DFT results

rock-salt CaO [Fm-3m] | RPBE | ε_inf 3.74 [experiment: electronic permittivity = 3.28 (NaCl type)]
NaBa4Sb3O12 [#229], r2SCAN+rVV10 optimized structure | r2SCAN | ε_inf 3.98
orthorhombic potassium chlorate(VII), r2SCAN+rVV10 optimized structure | r2SCAN | ε_inf 2.25
zinc-blende boron phosphide [#216], r2SCAN-D4 optimized structure | r2SCAN | ε_inf 8.74 [experiment: electronic permittivity = 8.2 (zinc-blende)]
sodium bromate [#198] | r²SCANh | ε_inf 2.59
gadolinium aluminate perovskite [#62], r2SCAN-D4 optimized structure | HSE06 (remark: on the structure from r²SCAN+D4) | ε_inf 3.93
lithium triniobate [#14] | PBE+D3 | ε_inf 5.60
columbite calcium metaniobate | PBE | ε_inf 4.63